DFT results

| Formula | Symmetry | Method | Magnetic moment [μ_B/atom] |
|---|---|---|---|
| rubidium pertechnetate | Pbcn | r2SCAN+rVV10 | 0.00 |
| CsSbS$_2$ | C2/c | r2SCAN+rVV10 | 0.00 |
| Cu$_2$CdSnSe$_2$S$_2$ | C2 | hybrid DFT (HSE06) | 0.00 |
| Mg$_7$Be$_8$InS$_{16}$ | P1 | r2SCANh | 0.00 |
| Pb2Lu11Y11O36 | Pm | DFT (r2SCAN) | 0.00 |
| Cs7AsTe2 | P2/m | r2SCAN+rVV10 | 0.00 |
| α-germanium monotelluride | - | r2SCAN+rVV10 | 0.00 |
| RbNa2Th6Mg8P8N6H | I4/mmm | DFT (r2SCAN) | 0.00 |
| BaBAsO5 | P3121 | hybrid DFT (HSE06) | 0.00 |
| YCuO$_2$ | Pmmn | r2SCAN+U | 0.00 |
| LaAu$_5$ | P6/mmm | DFT (r2SCAN) | 0.00 |
| CoRhGe$_2$ | Pmn2$_1$ | DFT (r2SCAN) | 0.00 |
| B-type scandium(III) oxide | C2/m | hybrid DFT (HSE06) | 0.00 |
| TiIr$_4$Zn$_3$ | Im$\bar{3}$m | DFT (r2SCAN) | 0.00 |
| SnTe2 | P-3m1 | rev-vdW-DF2 | 0.00 |
| SrNb6O16 | Amm2 | r2SCAN+rVV10 | 0.00 |